{"compound": "CdAlPS", "space_group": "R3m", "method": "LDA", "bulk modulus [GPa]": 79}
{"compound": "Ca2 Cu1 Pd2", "space_group": "Immm", "method": "GGA-PBEsol", "energy of formation [eV/atom]": -0.54}
{"compound": "Au1 Ni2 Pt3", "space_group": "P4/mmm", "method": "AM05", "volume [Å³/atom]": 13.8}
{"compound": "Cu1 P1 Pt1 Se2", "space_group": "Cmc21", "method": "PET-OMAD-S (machine-learned potential)", "lowest optical phonon at the zone centre (negative if imaginary) [cm⁻¹]": 62.83}
{"compound": "KNaPb2Br6", "space_group": "R3", "system": "+1.6% uniaxial strain along [1-100]", "method": "optB88-vdW", "theoretical smallest direct gap [eV]": 2.818}
{"compound": "Cs2 Mg2 O7 Si2", "space_group": "P-31m", "method": "PET-OMAD-S (machine-learned potential)", "shear modulus (Hill average) [GPa]": 58.82, "Young's modulus (Hill average) [GPa]": 149.4, "elastic constant C11 [GPa]": 200.1, "elastic constant C12 [GPa]": 81.03, "elastic constant C13 [GPa]": 40.38, "elastic constant C33 [GPa]": 250.9}
{"compound": "Ir1 K1 Se2", "space_group": "R3m", "method": "GGA-PBEsol", "volume [Å³/atom]": 22.5}
{"compound": "Ag1 W5", "space_group": "Cmmm", "system": "-1% (001) biaxial strain", "method": "GGA-PBEsol", "lowest optical phonon at the zone centre (negative if imaginary) [cm⁻¹]": 58.92}
{"compound": "Ga1 Sc1 Se3 Te1 Zn1", "space_group": "P1", "method": "SevenNet-l3i5 (machine-learned potential)", "lowest optical phonon at the zone centre (negative if imaginary) [cm⁻¹]": 57.27}
{"compound": "Au1 Ni1 Ta2", "space_group": "P4mm", "method": "GGA-PBEsol", "lowest optical phonon at the zone centre (negative if imaginary) [cm⁻¹]": 109.1}
{"compound": "orthorhombic GeS", "space_group": "Pnma", "system": "strained +4.5% in shear between [010] and [100]", "method": "BEEF-vdW", "energy relative to the unstrained cell [meV/atom]": 1.803, "shear stress [GPa]": 0.531}
{"compound": "Al1 N5 Sc4", "space_group": "Immm", "method": "PET-OMAD-S (machine-learned potential)", "volume [Å³/atom]": 10.6}
{"compound": "Ga1 N4 Sc2 Y1", "space_group": "Pm", "method": "r²SCAN", "hole mass (harmonic mean over directions) [m_e]": 0.647}
{"compound": "Na2 P2 Th1", "space_group": "P-3m1", "system": "uniaxial strain ∥ [0001]: +4.5%", "method": "HSE06", "theoretical smallest direct gap [eV]": 2.216}
{"compound": "half-Heusler LiZnAs", "space_group": "F-43m", "method": "SevenNet-l3i5 (machine-learned potential)", "volume [Å³/atom]": 17.8}
{"compound": "Al1 Ga2 In2 Sb5", "space_group": "Imm2", "method": "r2SCAN+D3(BJ)-ATM", "volume [Å³/atom]": 31.0}